{"compound": "orthorhombic ZrGaGe", "space_group": "Cmcm", "method": "r2SCAN", "450 nm reflectance [%]": 55, "550 nm reflectance [%]": 53, "633 nm reflectance [%]": 49, "650 nm reflectance [%]": 49}
{"compound": "monoclinic Li₂ZrSnSe₄", "space_group": "P2/m", "method": "r2SCAN", "number of electrons in occupied 4d states per Zr atom": 2.6, "number of electrons in occupied 5s states per Sn atom": 1.8, "Sn 5s-band center vs. EF (occupied states) [eV]": -5.88, "number of electrons in occupied 5p states per Sn atom": 1.7, "number of electrons in occupied 4p states per Se atom": 4.8, "Se 4p-band center vs. EF (occupied states) [eV]": -3.42}
{"compound": "monoclinic C₆H₁₈CaN₂O₇", "space_group": "C2/c", "method": "r2SCAN+rVV10", "mean atoms-in-molecules (AIM) charge on Ca [e]": 1.66, "mean atoms-in-molecules (AIM) charge on C [e]": 0.67, "mean atoms-in-molecules (AIM) charge on O [e]": -1.29, "mean atoms-in-molecules (AIM) charge on N [e]": -1.16, "mean atoms-in-molecules (AIM) charge on H [e]": 0.32}
{"compound": "orthorhombic LiSb₃O₄I₂", "space_group": "Amm2", "method": "r2SCAN", "electric field gradient (EFG) Vzz at lithium nuclei [×10²¹ V/m²]": 0.24, "lithium electric field gradient (EFG) asymmetry parameter": 0.02, "absolute value of eQV_zz/h at the lithium nucleus [MHz]": 0.230, "highest pure quadrupole resonance frequency of lithium [MHz]": 0.115, "electric field gradient (EFG) Vzz at oxygen nuclei [×10²¹ V/m²]": -6.58, "oxygen electric field gradient (EFG) asymmetry parameter": 0.29}
{"compound": "rhombohedral SrZrCl₆", "space_group": "R-3", "method": "r2SCAN+rVV10", "absolute value of eQV_zz/h at the zirconium nucleus [MHz]": 0.731, "highest pure quadrupole resonance frequency of zirconium [MHz]": 0.219, "electric field gradient (EFG) Vzz at chlorine nuclei [×10²¹ V/m²]": 6.71, "chlorine electric field gradient (EFG) asymmetry parameter": 0.28, "absolute value of eQV_zz/h at the chlorine nucleus [MHz]": 13.3, "highest pure quadrupole resonance frequency of chlorine [MHz]": 6.71}
{"compound": "Na3PdGa3O8", "space_group": "R-3m", "method": "r2SCAN", "absolute value of eQV_zz/h at the gallium nucleus [MHz]": 12.2, "highest pure quadrupole resonance frequency of gallium [MHz]": 6.10}
{"compound": "Li3UO4", "space_group": "I4/mmm", "method": "r2SCAN+U shifted to the HSE06 gap", "photon energy at which the direct absorption coefficient reaches 1 μm⁻¹ [eV]": 4.66, "calculated onset energy in excess of the band gap Eg [eV]": 0.99, "photon energy at which the direct absorption coefficient reaches 10 μm⁻¹ [eV]": 5.78, "α_dir(589 nm) [per μm]": 0.00, "ideal PCE at 0.5 μm absorber thickness (direct transitions only) [%]": 0.0}
{"compound": "monoclinic Ba₅Bi₂O₂", "space_group": "C2/m", "method": "r2SCAN+rVV10", "stiffness matrix element C46 [GPa]": 6.3}
{"compound": "rhombohedral MoTeSe", "space_group": "R3m", "method": "r2SCAN+rVV10", "pressure derivative of the band gap [meV/GPa]": -83.1, "calculated change in band gap per unit volumetric strain [eV]": 3.04, "calculated logarithmic volume derivative of the minimum direct bandgap [eV]": -0.86, "bulk modulus under hydrostatic loading [GPa]": 36.5}
{"compound": "Mg4Cu2Ga3", "space_group": "C2/m", "method": "r2SCAN", "heat of formation [eV atom⁻¹]": -0.12}
{"compound": "tetragonal Ca₂Pt₃AuZn₄", "space_group": "P-4m2", "method": "r2SCAN", "interband imaginary permittivity ε″ at 3 eV": 8.4, "interband imaginary permittivity ε″ at 5 eV": 4.6}
{"compound": "Ge4Te3Se", "space_group": "R3m", "method": "r2SCAN+rVV10", "conduction-band effective mass [m₀]": 0.34}